Ti<sub>2</sub>Pt<sub>2</sub>GeSi [P-4m2] by revTPSS -> ΔE<sub>f</sub> -0.86 eV/atom
CoCu [P4/mmm], 3 + 3 superlattice by PET-OMat-S (machine-learned potential) -> ΔE<sub>f</sub> 0.06 eV/atom
Hg4S3Se [Amm2] by DFT (PBE) -> ΔE<sub>f</sub> -0.14 eV/atom
In<sub>2</sub>Te<sub>3</sub>, two-dimensional (2D) nanosheet by PBE+D3(BJ) -> ΔE<sub>f</sub> -0.15 eV/atom